Task: estimate the r²SCAN result for Rb$_{3}$CaF$_{6}$ [P-1, #2].
Answer: μ$_{0M}$ 0.058 T

Task: estimate the r²SCAN result for Sc$_{6}$RhSb$_{2}$ [P-62m, #189].
Answer: μ$_{0M}$ 0.20 T and spin polarisation at the Fermi level 14 %

Q: What does r2SCAN+U give for Na$_{4}$CrO$_{4}$ [P-1, #2]?
A: The μ$_{0M}$ is 0.19 T.

Q: What does r²SCAN give for FePd$_{14}$Pt [Amm2, #38]?
A: The μ$_{0M}$ is 0.45 T and the spin polarisation at the Fermi level is -72 %.